DFT results

Calculations on the Na₂PS₃ (110) surface [C2/m, monoclinic] (slab thickness = 5.6 Å) with LDA yield an electron affinity (EA) of 1.97 eV.
Calculations on the (11-20) surface of Al2PAs [P3m1] (5.9 Å film) with r2SCAN yield an electron affinity (EA) of 4.41 eV.
Calculations on the beta-GaAlO₃ (100) surface (slab thickness = 11.8 Å) with vdW-DF yield an electron affinity (EA) of 3.94 eV.
Calculations on the Ga₂AlPAs₂ (112̄0) surface [P3m1, trigonal] (slab thickness = 7.9 Å) with PBE+D3(BJ) yield an electron affinity (EA) of 4.12 eV.
Calculations on a (110)-cut slab of AlP (approx. thickness 8 Å, As instead of the outermost P) with r2SCAN+D4 yield an electron affinity (EA) of 4.23 eV.
With r2SCAN+D3(BJ), we obtain for the InAgTe₂ (100) surface [P4̄2₁m, tetragonal] (slab thickness = 11.0 Å) an electron affinity (EA) of 4.74 eV.
Calculations on the ordered HgSe₀.₈Te₀.₂ (100) surface [I4̄m2, tetragonal] (slab thickness = 6.6 Å) with PBEsol yield an electron affinity (EA) of 4.57 eV.
In experiments on SnS2 (P-3m1), the electron affinity is 4.16 eV (single crystal, 300 K, slight surface contamination, possible band bending, XPS and IPES). With r2SCAN+D3(BJ), we obtain for an atomically thin sheet of 4H-SnS₂ (N = 4 layers) an electron affinity (EA) of 5.36 eV.